Q: What does HSE06 on r2SCAN geometries give for a Ga atom (bonded to 5 O; 2.60 Å from the defect) at interstitial H (charge +1; as a hydroxyl; nearest metals Ga at 2.3 Å, Ga at 2.4 Å, Ga at 2.6 Å, Zn at 2.6 Å and Zn at 3.0 Å) in amorphous gallium-zinc oxide (2:1 Ga:Zn) (remark: such values missed their lab check; a learned potential made the glass)?
A: The quadrupole coupling C_Q of ⁷¹Ga is -24.8 MHz.